First-principles data

## polar orthorhombic (Pca21) HfO2 with Mg on 6.25% of the cation sites and compensating vacancies on 3.12% of the O sites, (111) film at 0% biaxial strain, one quasi-random Hf30Mg2O62 cell, uniform polarization reversal with the polar and spacer layers swapping roles
r2SCAN results
remark: not checked against measurements
ΔE between final and initial polarization states, E_final − E_initial, with dopants kept on their original sites: 36.4 meV per formula unit
spontaneous polarization P_s (half the switched charge along c): 44.9 μC/cm²

## polar o-phase (Pca21) Hf0.5Zr0.5O2 containing uncompensated O vacancies at a site concentration of 1.56%, biaxially strained (+2%) (001) film, single Hf16Zr16O63 SQS, coherent polarization reversal through the tetragonal structure
PBEsol results
remark: not checked against measurements; the tetragonal structure is no minimum here, so the path may pass by others
ΔE between final and initial polarization states, E_final − E_initial, with dopants kept on their original sites: -0.4 meV per formula unit
spontaneous polarization P_s (half the switched charge along c): 48.4 μC/cm²

## HfO2 in the polar orthorhombic Pca2_1 structure with N substituted on 1.56% and F on 1.56% of the anion sites, zero stress, Hf32O62NF supercell, homogeneous switching with the polar and spacer layers exchanging roles
PBEsol results
remark: not checked against measurements
ΔE between final and initial polarization states, E_final − E_initial, with dopants kept on their original sites: 26.8 meV per formula unit
spontaneous polarization P_s (half the switched charge along c): 53.4 μC/cm²

## ZrO2:Se in the polar Pca21 orthorhombic phase, 3.12% anion-site substitution, Zr32O62Se2 cell at zero stress, coherent polarization reversal via the tetragonal structure
PBEsol results
remark: not checked against measurements; the tetragonal structure is no minimum here, so the path may pass by others
ΔE between final and initial polarization states, E_final − E_initial, with dopants kept on their original sites: 0.0 meV per formula unit
spontaneous polarization P_s (half the switched charge along c): 62.7 μC/cm²

## polar orthorhombic (Pca21) Hf0.5Zr0.5O2 with La on 12.5% of the cation sites and Mo on 6.25% of the cation sites, fully relaxed, one Hf13Zr13La4Mo2O64 SQS, uniform switching through the tetragonal P4_2/nmc structure
PBEsol results
remark: not checked against measurements
ΔE between final and initial polarization states, E_final − E_initial, with dopants kept on their original sites: -3.7 meV per formula unit
spontaneous polarization P_s (half the switched charge along c): 40.6 μC/cm²

## HfO2 (polar orthorhombic Pca2₁) doped with Gd on 6.25% of the cation sublattice and charge-balanced by vacancies on 1.56% of O sites, (111) thin film, in-plane biaxial strain -3%, one Hf30Gd2O63 quasirandom supercell, homogeneous ferroelectric switching along the polar/spacer layer-exchange path
PBEsol results
remark: not checked against measurements
ΔE between final and initial polarization states, E_final − E_initial, with dopants kept on their original sites: 20.5 meV per formula unit
spontaneous polarization P_s (half the switched charge along c): 54.4 μC/cm²

## polar orthorhombic (Pca21) Hf0.5Zr0.5O2 with Ge on 6.25% of the cation sites and Ce on 6.25% of the cation sites, fully relaxed, one Hf14Zr14Ge2Ce2O64 SQS, uniform switching through the tetragonal P4_2/nmc structure
LDA results
remark: not checked against measurements
ΔE between final and initial polarization states, E_final − E_initial, with dopants kept on their original sites: -7.3 meV per formula unit
spontaneous polarization P_s (half the switched charge along c): 45.1 μC/cm²

## polar orthorhombic (Pca21) HfO2 with Ca on 3.12% of the cation sites and Ta on 6.25% of the cation sites, fully relaxed at zero stress, one Hf29Ta2CaO64 special quasirandom structure, uniform switching path that exchanges the polar and spacer layers
r2SCAN results
remark: not checked against measurements
ΔE between final and initial polarization states, E_final − E_initial, with dopants kept on their original sites: -0.2 meV per formula unit
spontaneous polarization P_s (half the switched charge along c): 52.1 μC/cm²